DFT results

RPBE gives the I_i defect in nickel (Fm-3m, cubic) (ferromagnetic, most stable site, I takes a site of Ni and pushes that atom out, I next to 12 Ni, host Ni displaced off the lattice sites) a shortest iodine-nickel distance of 2.57 Å and a distance from I to the nearest ideal Ni lattice site (vacant) of 0.02 Å.